## VW$_7$ (P4/mmm)
r²SCAN results
enthalpy of formation: -0.1 eV/atom